We ran vdW-DF-cx on Ba$_5$Sr$_4$ (100) (space group I4/mmm, no. 139) (21.5 Å thick film) and found that its work function is 0.74 eV.
When Mn on the Nb site (site 2 of 2) in Nb$_2$C (space group Pnma, no. 62) (1/16 substitution) is calculated with HISS, the DOS within ~0.4 eV of E$_F$ is 0.258 states/eV per atom, the spin polarization near the Fermi level is 7.02 %, the net magnetic moment of the simulation cell (spin only) is 2.495 μB and the maximum local spin moment is 3.474 μB.